Calculated properties

Crystal; Space group; System; Method; Remark; Result
Ba6S5Te; C2/m; -; PBEsol; -; "lowest Γ-point phonon frequency excluding acoustic modes (imaginary reported as negative) 61.90 cm-1; average ε∞ 5.262; directionally averaged long-wavelength refractive index 2.294"
YCrF6; #148; -; PET-OMat-S (machine-learned potential); -; lowest Γ-point phonon frequency excluding acoustic modes (imaginary reported as negative) 28.55 cm-1
ZrIr2Zn; #123; -; HSE06; -; lowest Γ-point phonon frequency excluding acoustic modes (imaginary reported as negative) 134.2 cm-1
SrCrF6; #149; on the lattice of SrMoF6; r2SCAN; -; lowest Γ-point phonon frequency excluding acoustic modes (imaginary reported as negative) 58.74 cm-1
Ag2HgPbS2TeSe; #1; -; r2SCAN; -; lowest Γ-point phonon frequency excluding acoustic modes (imaginary reported as negative) 21.32 cm-1
Gd2Si2O7; #12; +1.5% biaxial strain in the (100) plane, other dimensions held; MACE-MPA-0 (machine-learned potential); -; lowest Γ-point phonon frequency excluding acoustic modes (imaginary reported as negative) 75.05 cm-1
Li4SrSb2; #166; +4.5% shear strain between [1-100] and [0001]; r2SCAN; -; lowest Γ-point phonon frequency excluding acoustic modes (imaginary reported as negative) 66.55 cm-1
brownmillerite Sr2In2O5; Ima2; +1.6% uniaxial strain along [100], other dimensions held; PBEsol; -; lowest Γ-point phonon frequency excluding acoustic modes (imaginary reported as negative) 35.28 cm-1
Ta3In; #123; -1.2% biaxial strain in the (100) plane; HSE06; -; lowest Γ-point phonon frequency excluding acoustic modes (imaginary reported as negative) 111.0 cm-1
TiIrCoAl; F-43m; at 16 GPa; SevenNet-l3i5 (machine-learned potential); -; lowest Γ-point phonon frequency excluding acoustic modes (imaginary reported as negative) 144.7 cm-1
Cd7Sn3; #12; -; PBEsol; -; lowest Γ-point phonon frequency excluding acoustic modes (imaginary reported as negative) 31.98 cm-1
Ba5P4; #64; -1.5% biaxial strain in the (001) plane; PBEsol; -; lowest Γ-point phonon frequency excluding acoustic modes (imaginary reported as negative) 26.72 cm-1
SrCaMgS3; #15; -; r2SCAN; -; "lowest Γ-point phonon frequency excluding acoustic modes (imaginary reported as negative) -81.61 cm-1; average ε∞ 4.664; directionally averaged long-wavelength refractive index 2.160"
Cd2Zn3O5; #8; -; PBEsol; -; lowest Γ-point phonon frequency excluding acoustic modes (imaginary reported as negative) 54.23 cm-1
CF5NS2; #2; at 2 GPa; rVV10; -; lowest Γ-point phonon frequency excluding acoustic modes (imaginary reported as negative) 51.45 cm-1
La2ZrScGe2; Immm; at 8 GPa; PET-OMAD-S (machine-learned potential); -; lowest Γ-point phonon frequency excluding acoustic modes (imaginary reported as negative) 79.04 cm-1
C15 TaV2; Fd-3m; +0.8% biaxial strain in the (111) plane; HSE06; -; lowest Γ-point phonon frequency excluding acoustic modes (imaginary reported as negative) 91.88 cm-1
Ba2Zn2SiGe; #187; -; PET-MAD-S 1.6 (machine-learned potential); -; lowest Γ-point phonon frequency excluding acoustic modes (imaginary reported as negative) 69.01 cm-1
wolframite-type NiMoO4; -; +2% biaxial strain in the (010) plane; MACE-MPA-0 (machine-learned potential); not the ground state; lowest Γ-point phonon frequency excluding acoustic modes (imaginary reported as negative) 73.73 cm-1
Zn4SeTe3; #166; on the lattice of Sn4SeTe3; r2SCAN; -; lowest Γ-point phonon frequency excluding acoustic modes (imaginary reported as negative) -85.50 cm-1
AcBr2I; Cmcm; +3% uniaxial strain along [010]; r2SCAN; -; "lowest Γ-point phonon frequency excluding acoustic modes (imaginary reported as negative) 39.54 cm-1; average ε∞ 4.187; directionally averaged long-wavelength refractive index 2.046"
RbBrF6; #166; -; PET-OMat-S (machine-learned potential); -; lowest Γ-point phonon frequency excluding acoustic modes (imaginary reported as negative) -42.60 cm-1
ZrAgIn; F-43m; -; PBEsol; -; lowest Γ-point phonon frequency excluding acoustic modes (imaginary reported as negative) 155.2 cm-1
RbCeS2; #166; +1.2% uniaxial strain along [1-100]; r2SCAN; -; lowest Γ-point phonon frequency excluding acoustic modes (imaginary reported as negative) 69.23 cm-1
AgAcPb2Se4; #139; -; SevenNet-l3i5 (machine-learned potential); -; lowest Γ-point phonon frequency excluding acoustic modes (imaginary reported as negative) -45.71 cm-1
Li2PbF6; #162; -; PBEsol; -; "lowest Γ-point phonon frequency excluding acoustic modes (imaginary reported as negative) 130.3 cm-1; average ε∞ 2.612; directionally averaged long-wavelength refractive index 1.616; extraordinary minus ordinary refractive index 0.007"
Pd5Pb7; #107; on the lattice of Pd5Sn7; r2SCAN; -; lowest Γ-point phonon frequency excluding acoustic modes (imaginary reported as negative) 36.69 cm-1
SrBe2PAs; #107; -; SevenNet-0 (machine-learned potential); -; lowest Γ-point phonon frequency excluding acoustic modes (imaginary reported as negative) 70.27 cm-1
LaHBrI; R3m; at 1.5 GPa; HSE06+D3; -; lowest Γ-point phonon frequency excluding acoustic modes (imaginary reported as negative) 86.00 cm-1
Nb2Ni2GeSi; #99; -; PBEsol; -; "lowest Γ-point phonon frequency excluding acoustic modes (imaginary reported as negative) 125.6 cm-1; phonon-induced electrical resistivity parallel to the basal plane at 300 K 43.61 μΩ cm; c-axis resistivity due to electron-phonon scattering at 300 K 16.01 μΩ cm; e-ph coupling constant 0.332; mean free path of electrons at 300 K 4.349 nm"
TaCrSiC3; #156; -; PBEsol; -; lowest Γ-point phonon frequency excluding acoustic modes (imaginary reported as negative) 88.89 cm-1
HfTaAl2; #65; -; r2SCAN; -; "lowest Γ-point phonon frequency excluding acoustic modes (imaginary reported as negative) 75.09 cm-1; e-ph coupling constant 0.562; mean free path of electrons at 300 K 7.380 nm"